{"compound": "Al6NP5", "space_group": "P3m1", "method": "DFT-PBEsol", "remark": "doubtful", "mean electronic dielectric constant ε∞": 8.353, "direction-averaged n(0)": 2.890}
{"compound": "calcium bromide", "space_group": "No. 225", "method": "M06-SX", "calculated bandgap [eV]": 5.19}
{"compound": "BaZnCuSi", "space_group": "R3m", "method": "PET-MAD-S 1.6 (machine-learned potential)", "ΔEf [eV per atom]": -0.29}
{"compound": "silver aluminum telluride", "space_group": "No. 156", "method": "DFT-r2SCAN", "theoretical density [g/cm3]": 5.995, "⟨dNN⟩ [angstrom]": 2.762, "length of lattice vector a [angstrom]": 4.074, "lattice constant c [angstrom]": 7.517, "average Te-site bond length (first coordination sphere) [angstrom]": 2.834}
{"compound": "palladium(II) selenide", "space_group": "No. 131", "method": "DFT-PBEsol", "electronic density of states near the Fermi level (within about 0.2 eV) [states/eV per atom]": 0.365, "average vF [10⁵ m/s]": 2.408}
{"compound": "Sn₂Se₅", "space_group": "No. 12", "method": "DFT (LDA)", "remark": "doubtful: it includes the strain energy of another functional's geometry", "ΔEf [eV per atom]": -0.10}
{"compound": "MgAgZn₂", "space_group": "No. 139", "method": "DFT-r2SCAN", "lowest zone-center optical phonon frequency (negative if imaginary) [cm-1]": 114.0, "basal-plane resistivity due to electron-phonon scattering at 300 K [μΩ cm]": 6.251, "c-axis ρe-ph at 300 K [μΩ cm]": 11.17, "EPC constant λ": 0.352, "average distance an electron travels between collisions at 300 K [nm]": 15.71}
{"compound": "Ti₆SnTe₂", "space_group": "No. 189", "method": "SCAN", "electronic density of states near the Fermi level (within about 0.2 eV) [states/eV per atom]": 0.903, "near-EF spin polarization [%]": 43.63, "largest single-site spin moment (m_max) [μB]": 0.406}
{"compound": "TiAu₂Zn", "space_group": "No. 123", "method": "DFT-PBEsol", "electronic density of states near the Fermi level (within about 0.2 eV) [states/eV per atom]": 0.794, "average vF [10⁵ m/s]": 4.793, "Hill shear modulus [GPa]": 34.87, "VRH Young's modulus [GPa]": 97.12, "c11 [GPa]": 161.9, "c12 [GPa]": 146.6}
{"compound": "SrMgZn", "space_group": "P4/nmm", "method": "PET-OMat-S (machine-learned potential)", "compression modulus [GPa]": 25}
{"compound": "V₃TiC₂Ge₂", "space_group": "No. 156", "method": "DFT-r2SCAN", "intrinsic resistivity at 300 K [μΩ cm]": 36.8}
{"compound": "Ga₂AlBAs₄", "space_group": "No. 111", "method": "TASK", "calculated minimum direct band gap [eV]": 1.755}
{"compound": "Sc₄PAsBi₂", "space_group": "No. 10", "system": "pressure: 1 GPa", "method": "DFT-PBEsol", "electronic density of states near the Fermi level (within about 0.2 eV) [states/eV per atom]": 0.385}
{"compound": "ZrRu₄Al₃", "space_group": "No. 123", "method": "DFT-PBEsol", "electronic density of states near the Fermi level (within about 0.2 eV) [states/eV per atom]": 0.736, "Hill shear modulus [GPa]": 99.75, "VRH Young's modulus [GPa]": 258.6, "c11 [GPa]": 349.5, "c12 [GPa]": 128.7, "c13 [GPa]": 151.9}
{"compound": "Cr₂Ta₂C₃", "space_group": "No. 12", "method": "DFT-r2SCAN", "remark": "without LO-TO splitting", "ω_max(Γ) [cm-1]": 764}
{"compound": "Ti₂WSi₂", "space_group": "No. 127", "method": "DFT-r2SCAN", "electronic density of states near the Fermi level (within about 0.2 eV) [states/eV per atom]": 0.370}